Calculated properties

compound, symmetry, method, result
Pb1 Se1 Sn1 Te1, P4/mmm, LDA, lattice parameter a 4.354 Å; lattice constant c 6.128 Å; mass per unit volume 7.611 g/cc; mean NN distance 3.064 Å; shortest Te–neighbor distance in the first coordination shell 3.064 Å; longest Te bond length in the first coordination shell 3.079 Å
yttrium monophosphide, Fm3̄m, PET-MAD-S 1.6 (machine-learned potential), incompressibility 81 GPa